DFT results

* H-covered Si(111) with one adatom bound to each topmost Si, etch step (*Si)3SiH + Br(g) → (*Si)3Si• + HBr(g) (Br• taking H), cell area 1.15 nm²: rev-vdW-DF2//r2SCAN+rVV10 (remark: r2SCAN+rVV10 missed its lab check on barriers; a barrierless path may exist; semilocal DFT tends to lower or remove radicals' barriers; the saddle may be that of another motion; without the halogen atom's spin-orbit coupling) TS energy relative to isolated reactants -0.87 eV
* TeO2 (amorphous), reaction Te-O + NH3 → Te-NH2 + H-O of one molecule with one Te-O bond, at one 1.84 Å bond picked for a low transition state, with the attacked Te bonded to 4 O, and the leaving O to 1 Te: r2SCAN+rVV10 (remark: barely checked against measurements; a learned potential made the glass; probably about 0.2 eV too low, to judge by coupled cluster on molecules; the attacked bond doesn't fully break) transition state energy ETS (referenced to the free gas and pristine glass) 0.95 eV, activation energy Ea from the lowest-energy pre-reaction state at the bond 0.82 eV
* hydroxylated m-HfO2(-111) surface with 2.3 nm⁻² terminal OH, 2.3 nm⁻² bridging OH and 2.3 nm⁻² H2O, reaction O-H* + Hf(NEtMe)4 → O-Hf(NEtMe)3* + HNEtMe (first ligand exchange), cell area 1.31 nm²: rev-vdW-DF2//r2SCAN+rVV10 (remark: r2SCAN+rVV10 missed its lab check on barriers) TS energy relative to isolated reactants -1.14 eV, activation barrier for the reverse reaction, starting from the adsorbed products 0.21 eV
* a-Si3N4 (NH2 areal density = 4.3 nm⁻², NH areal density = 4.3 nm⁻²), etch step (*N)3Si(NH2) + HF(g) + H2O(g) → (*N)2SiF(NH2) + *NH + H2O(g) (HF breaking the Si-N back bond, with H2O as the proton's relay), surface Si with pre-reaction bonds to N of 1.72, 1.75, 1.77 and 1.77 Å, of which the 1.77 Å one breaks, lateral cell area 1.16 nm²: HSE06-D3(BJ)//r2SCAN+rVV10 (remark: r2SCAN+rVV10 missed its lab check on barriers; a higher saddle may lie on the way; a lower path may exist; its edge-sharing tetrahedra may be unusually reactive; one patch of a glass that a learned potential made; one site of one small amorphous model; the surface is metastable, as it has a lower form) TS energy relative to isolated reactants 0.49 eV